Co₂AlRh₃S₈ in R3̄m by HSE06, on the structure from r2SCAN+rVV10, of the electrons alone, at long wavelengths -> n (HSE06) 3.197, optical birefringence from the HSE06 hybrid functional 0.102